First-principles data

When the (001) MgB2C2 surface (Pnnm) (9.7 Å thin film) is calculated with HSE, the ionization energy is 5.4 eV.
We ran rVV10 on a freestanding sheet of Sb2OSSe (C2/m) (1 ML) and found that its ionization energy is 5.3 eV.
We ran r²SCAN+SOC on the (001) Pb3S2I2 surface (C2/m) (16.2 Å thin film) and found that its ionization energy is 5.7 eV.
We ran TM on a freestanding sheet of orthorhombic TlBr (N = 2 layers) and found that its ionization energy is 5.2 eV.
When the (001) CsHg2GaSe4 surface (I222) (13.7 Å thin film) is calculated with HSE, the ionization energy is 6.1 eV.
We ran WC on a freestanding sheet of ScI3 (R-3) (N = 4 layers) and found that its ionization energy is 6.2 eV.
We ran mBEEF on the (100) Tl2HgSnTe4 surface (I-42m) (8.4 Å thin film) and found that its ionization energy is 5.7 eV.
We ran HSE on the (10-10) Rb2NaRhBr6 surface (P-3m1) (12.7 Å thin film) and found that its ionization energy is 6.4 eV.